1. SrRu2Ge2 (I4/mmm): r²SCAN magnetic moment per atom 0.00 μB/atom
2. Rb2AgNbTe4 (Fddd): r²SCAN+rVV10 magnetic moment per atom 0.00 μB/atom
3. LuCoC2 (Amm2): r²SCAN+rVV10 magnetic moment per atom 0.00 μB/atom
4. type-I clathrate Ba4Si23: r²SCAN magnetic moment per atom 0.00 μB/atom
5. KLaTi2O6 (R3): r²SCAN magnetic moment per atom 0.00 μB/atom
6. hexagonal elpasolite Cs2NaAlF6 (R-3m, #166): r²SCAN magnetic moment per atom 0.00 μB/atom
7. tetragonal CsPt2Al2 (I4/mmm, #139): r²SCAN+rVV10 magnetic moment per atom 0.00 μB/atom
8. tetragonal SrB2C2 (I4/mcm, #140): r²SCAN magnetic moment per atom 0.00 μB/atom